DFT results

single Zr adatom at an A step (with a square microfacet) of Al(111)
functional: PBEsol
remark: the same calculation in r2SCAN+rVV10 missed its lab check on barriers; the adatom is metastable, as it's lower once it enters or rearranges the surface
terrace hopping barrier, upper terrace: 0.153 eV
E_a for hopping along the step foot: 0.258 eV
E_a for step descent by hopping (initial state at the upper step edge): 1.341 eV
Ehrlich–Schwoebel barrier for hopping (step-descent saddle energy minus terrace saddle energy): 1.188 eV
step-descent barrier by exchange, from the upper step edge: 0.184 eV
E_ES (exchange), descent saddle relative to terrace saddle: 0.031 eV

single In adatom at an A step (with a square microfacet) of Au(111)
functional: PBEsol
remark: the same calculation in r2SCAN+rVV10 missed its lab check on barriers
terrace hopping barrier, upper terrace: 0.075 eV
E_a for hopping along the step foot: 0.307 eV
E_a for step descent by hopping (initial state at the upper step edge): 0.124 eV
Ehrlich–Schwoebel barrier for hopping (step-descent saddle energy minus terrace saddle energy): 0.025 eV
step-descent barrier by exchange, from the upper step edge: 0.145 eV
E_ES (exchange), descent saddle relative to terrace saddle: 0.046 eV

Ti monomer at a B step, the kind with triangular microfacets, on Ti(0001)
functional: PBEsol
remark: the same calculation in r2SCAN+rVV10 missed its lab check on barriers; functionals disagree on its spin
terrace hopping barrier, upper terrace: 0.067 eV
E_a for step descent by hopping (initial state at the upper step edge): 1.341 eV
Ehrlich–Schwoebel barrier for hopping (step-descent saddle energy minus terrace saddle energy): 1.253 eV
step-descent barrier by exchange, from the upper step edge: 0.341 eV
E_ES (exchange), descent saddle relative to terrace saddle: 0.253 eV